Computed values

## KNa3C4N4 [Pm]
DFT (PBEsol) results
electron effective mass: 1.91 m0

## LaScCu2O2Te2 [P4mm]
DFT (PBEsol) results
orientationally averaged effective hole mass (harmonic average): 0.363 m0

## Ba2Sc2O5 [P4/mmm], external pressure of 3 GPa
r2SCAN meta-GGA results
lowest optical-branch frequency at the BZ center (negative for an imaginary mode): 89.74 1/cm

## Pt6Zn2N [Fm-3m]
r²SCAN+rVV10 results
N(E) within ~0.2 eV of EF: 0.547 states/eV per atom

## Sn3Si2Ge [Imm2]
PET-OMat-S+D3(BJ) (machine-learned potential) results
remark: without LO-TO splitting
highest-frequency Γ mode without LO–TO splitting: 380 1/cm

## ordered Hf0.5Zr1.5Pt [P4mm]
DFT (PBEsol) results
C33: 179.0 GPa
C44: 78.46 GPa
isotropic Poisson ratio (VRH): 0.323
polycrystalline longitudinal sound velocity: 4.413 km/s
speed of sound (shear waves, polycrystal): 2.256 km/s
elastic-constant Debye temperature TD: 280.8 K

## Hf2ZrGa3Al6 [Fmmm], external pressure of 4 GPa
PET-OMat-S (machine-learned potential) results
lowest optical-branch frequency at the BZ center (negative for an imaginary mode): 72.75 1/cm

## Ni5SiP [P4/mmm]
r2SCAN meta-GGA results
N(E) within ~0.2 eV of EF: 0.550 states/eV per atom

## Pd2Ag3 [R-3m]
r2SCAN meta-GGA results
lowest optical-branch frequency at the BZ center (negative for an imaginary mode): 46.22 1/cm

## Ba3As2P [P-62m]
B1WC results
computed minimum direct band gap: 1.284 eV

## MgB2C2 [Pnnm], +1.8% shear, axes [010] and [001]
r2SCAN meta-GGA results
E(ε) − E(0): 0.621 meV per atom
stress in shear: 1.202 GPa

## SrYAl4 [F-43m], -1% (110) biaxial strain
HSE06 hybrid DFT results
lowest optical-branch frequency at the BZ center (negative for an imaginary mode): 142.3 1/cm